Simulation summary

According to DFT-r2SCAN, tetragonal CaPd$_2$Be$_2$ [No. 139] has a mean atomic volume of 15.8 A^3/atom.

According to PBEsol, with the gap widened to HSE06's, trigonal WB$_2$Se$_3$S [No. 156] (carriers: holes) has an electronic dielectric constant with a scissor shift to the HSE06 band gap of 8.8 and a static dielectric constant with the band gap corrected to the HSE06 value of 9.3.

According to DFT-r2SCAN, Cs3Ag2Pb2Cl9 [Cmce] has an enthalpy of formation of -1.54 eV atom⁻¹.

According to DFT-r2SCAN, trigonal Rb$_6$CdP [No. 156] has an electron-phonon resistivity at 300 K along the direction of highest conductivity of 5.48 micro-ohm cm, an electrical resistivity anisotropy ratio (max/min) of 16.80, a phonon contribution to the resistivity at 77 K (Ziman formula, r2SCAN meta-GGA) of 1.82 micro-ohm cm, a r2SCAN phonon-limited TCR at 300 K of 0.34 % per K, a Drude momentum relaxation time at T = 300 K calculated with r²SCAN of 68.2 fs and a plasma energy ħω_p (r2SCAN) of 3.00 eV.

According to r2SCAN+rVV10, orthorhombic BaCd$_2$ [No. 74] has a width of the hyperbolic energy window of 0.00 eV, a chroma √(a*² + b*²) of 6, a CIELAB lightness of 82, an a* of -2, a colour coordinate b* of 6 and a lowest plasma energy E$_p$ over electric-field directions of 2.72 eV.

At the DFT-r2SCAN level, ScRh3B2 [C2/c] shows a mean atomic volume of 12.5 A^3/atom.

According to DFT-r2SCAN, rhombohedral KPd$_3$BiS$_2$ [No. 166] has a density of 6.12 g/cm³, an atomization energy per atom of 3.55 eV atom⁻¹ and an electronic density of states at the Fermi level N(E$_F$) of 0.571 per eV per atom.

According to DFT-PBEsol, hexagonal ordered BaAlGe$_{0.5}$Si$_{0.5}$ [No. 187] has an electron-phonon resistivity at 300 K along the direction of highest conductivity of 89.33 micro-ohm cm, an electrical resistivity anisotropy ratio (max/min) of 3.78, an electron-phonon resistivity at 77 K in the Ziman approximation of 26.12 micro-ohm cm, a phonon-limited (1/ρ)(dρ/dT) at T = 300 K of 0.34 % per K, a Drude relaxation time at 300 K of 3.5 fs and an unscreened plasma energy ħω_p calculated with the PBEsol functional of 3.43 eV.